[r²SCAN] MgCd2Zn3O6 in P31m: unit cell dimension a = 5.816 angstrom, length of lattice vector c = 5.395 angstrom, density = 5.687 g/cm3, mean distance to the closest neighbouring atom = 1.992 angstrom, average bond length from Cd to its 4 closest atoms = 2.172 angstrom
[r²SCAN] Ba2OTe in P4/nmm, antimony substituting for tellurium, Sb doping level: 25%: unit cell dimension a = 5.106 angstrom, length of lattice vector c = 9.967 angstrom, mean dopant–neighbour distance over the 14 closest atoms = 3.871 angstrom, volume change per atom = 0.518 %
[r²SCAN] In6GaSb7 in C2/m: unit cell dimension a = 13.99 angstrom, lattice constant b = 4.278 angstrom, length of lattice vector c = 12.94 angstrom
[HSE06] Ca2ZnCdP2 in P2/m: unit cell dimension a = 6.805 angstrom, lattice constant b = 4.138 angstrom, length of lattice vector c = 9.976 angstrom, density = 3.855 g/cm3, mean distance to the closest neighbouring atom = 2.670 angstrom, conventional-cell β = 101.2 deg
[r²SCAN] Ga2Al5P4Sb3 in R3m: unit cell dimension a = 4.074 angstrom, length of lattice vector c = 70.18 angstrom
[r²SCAN] A15 Mo3Si in Pm-3n, palladium substituting for silicon, Pd doping level: 12.5%: unit cell dimension a = 4.896 angstrom, mean dopant–neighbour distance over the 12 closest atoms = 2.768 angstrom, volume change per atom = 0.654 %
[r²SCAN] GaAl5P4As2 in P3m1, indium substituting for gallium, 1/4 substitution: unit cell dimension a = 3.932 angstrom, length of lattice vector c = 19.25 angstrom, mean dopant–neighbour distance over the 4 closest atoms = 2.541 angstrom, volume change per atom = 0.975 %
[r²SCAN] MgO: unit cell dimension a = 4.195 angstrom, density = 3.626 g/cm3, mean distance to the closest neighbouring atom = 2.097 angstrom, average bond length from Mg to its 6 closest atoms = 2.097 angstrom; vs experimental value: a = 4.211 Å (rock salt), density 3.6 g/cm³ (periclase, cubic)
[r²SCAN] Zr3AlC2 MAX phase in P63/mmc, B substituting for C, 1 in 16: unit cell dimension a = 3.342 angstrom, length of lattice vector c = 19.97 angstrom, mean dopant–neighbour distance over the 6 closest atoms = 2.366 angstrom, volume change per atom = 0.599 %
[r²SCAN] MgV4AlC2 in P-6m2, thallium substituting for aluminum, 1/4 substitution: unit cell dimension a = 2.940 angstrom, length of lattice vector c = 13.63 angstrom, mean dopant–neighbour distance over the 12 closest atoms = 2.875 angstrom, volume change per atom = 1.950 %
[PBEsol] CdSe in C2: unit cell dimension a = 7.286 angstrom, lattice constant b = 4.208 angstrom, length of lattice vector c = 9.748 angstrom, density = 6.381 g/cm3, mean distance to the closest neighbouring atom = 2.652 angstrom, average bond length from Se to its 4 closest atoms = 2.658 angstrom; vs experimental value: CdSe (hexagonal, P63mc): density 5684 kg/m³, or 5.684 g/cm³ (single crystal, 298 K)
[r²SCAN+rVV10] Hf3Te2 in I4/mmm, Cd substituting for Hf (10-fold site), 1 in 15: unit cell dimension a = 3.679 angstrom, length of lattice vector c = 18.24 angstrom, mean dopant–neighbour distance over the 10 closest atoms = 3.082 angstrom, volume change per atom = -0.484 %
[r²SCAN] Nb2WMo4 in Fmm2, Ta substituting for Nb (next to 2 Mo, 4 Nb and 2 W), 12.5% Ta: unit cell dimension a = 3.189 angstrom, lattice constant b = 4.524 angstrom, length of lattice vector c = 31.57 angstrom, mean dopant–neighbour distance over the 8 closest atoms = 2.787 angstrom, volume change per atom = 0.077 %
[HSE06] MgS2O7 in P-1, antimony substituting for magnesium (site 1 of 2), Sb doping level: 16.7%: unit cell dimension a = 4.972 angstrom, lattice constant b = 7.216 angstrom, length of lattice vector c = 8.427 angstrom, mean dopant–neighbour distance over the 6 closest atoms = 2.482 angstrom, volume change per atom = 4.417 %
[PBEsol] LaPtGe2 in P21/m: unit cell dimension a = 4.363 angstrom, lattice constant b = 4.405 angstrom, length of lattice vector c = 8.871 angstrom
[r²SCAN] D022 VAl3, beryllium substituting for aluminum (site 2 of 2), 1/27 substitution: unit cell dimension a = 3.724 angstrom, length of lattice vector c = 8.242 angstrom, mean dopant–neighbour distance over the 12 closest atoms = 2.687 angstrom, volume change per atom = -1.085 %
[PBEsol] WIrCo2 in Ama2: unit cell dimension a = 4.185 angstrom, lattice constant b = 9.113 angstrom, length of lattice vector c = 5.192 angstrom
[r²SCAN] HfZrTi2Si8 in Pmm2: unit cell dimension a = 3.599 angstrom, lattice constant b = 3.616 angstrom, length of lattice vector c = 14.12 angstrom
[r²SCAN+D3(BJ)] In7GaSe4S4 in P3m1: unit cell dimension a = 3.908 angstrom, length of lattice vector c = 33.12 angstrom
[r²SCAN] LaNi6Si4 in P-6m2, gallium substituting for silicon (9-fold site), 1/12 substitution: unit cell dimension a = 6.633 angstrom, length of lattice vector c = 3.778 angstrom, mean dopant–neighbour distance over the 9 closest atoms = 2.427 angstrom, volume change per atom = 0.749 %
[r²SCAN] SrCaRh2Ge2 in P4mm: unit cell dimension a = 4.207 angstrom, length of lattice vector c = 7.380 angstrom
[r²SCAN] Co7Pd4Ni5 in Pmm2, iridium substituting for cobalt (site 5 of 7), Ir doping level: 14.3%: unit cell dimension a = 2.611 angstrom, lattice constant b = 4.211 angstrom, length of lattice vector c = 17.68 angstrom, mean dopant–neighbour distance over the 12 closest atoms = 2.621 angstrom, volume change per atom = 2.462 %
[r²SCAN+D3(BJ)] beta-InSe in P63/mmc, titanium substituting for indium, 1/16 substitution: unit cell dimension a = 4.015 angstrom, length of lattice vector c = 16.95 angstrom, mean dopant–neighbour distance over the 4 closest atoms = 2.564 angstrom, volume change per atom = -0.798 %
[r²SCAN] Sr2ScAg4Ge3 in P-4m2: unit cell dimension a = 4.319 angstrom, length of lattice vector c = 11.96 angstrom, density = 6.470 g/cm3, mean distance to the closest neighbouring atom = 2.794 angstrom, average bond length from Sr to its 12 closest atoms = 3.378 angstrom